{"formula": "4H-SiC", "case": "vanadium substituting for Si paired with a C vacancy, 4H polytype, charge 0, spin 1/2, on the hexagonal site of C and the hexagonal site of Si, about Cs symmetry, nucleus: C with 3 Si at 1.86 to 1.89 Å and 1 V at 2.05 Å, 2.05 Å from the atom with the most spin, mean of 2 alike", "xc": "HSE06", "A(¹³C) principal value (smallest in magnitude) [MHz]": -23.1, "intermediate-magnitude principal value of the ¹³C hyperfine tensor [MHz]": -24.0, "principal ¹³C hyperfine coupling constant of largest magnitude [MHz]": -25.1, "core spin-polarisation contribution to the ¹³C Fermi contact term [MHz]": 3.95}
{"formula": "diamond (C)", "case": "B(C)-C(i) associate, charge 0, spin 1/2, about Cs symmetry, nucleus: C with 3 C at 1.25 to 1.44 Å and 1 B at 1.89 Å, part of the defect, 1.25 Å from the atom with the most spin", "xc": "HSE06", "A(¹³C) principal value (smallest in magnitude) [MHz]": -26.7, "intermediate-magnitude principal value of the ¹³C hyperfine tensor [MHz]": -30.5, "principal ¹³C hyperfine coupling constant of largest magnitude [MHz]": -46.5, "core spin-polarisation contribution to the ¹³C Fermi contact term [MHz]": 6.79}